Simulation summary

According to r2SCAN meta-GGA, oxygen-site nitrogen adjacent to hafnium-site scandium in polar orthorhombic hafnium oxide in Pca2_1 (charge 0, at a 3-fold site of O, C1 symmetry, local vibrational mode: the only one, mainly a stretch of O-N) (remark: its lab check passed, but had no case like this; may lie within the host's longitudinal optical band) has a harmonic wavenumber of 799 cm-1.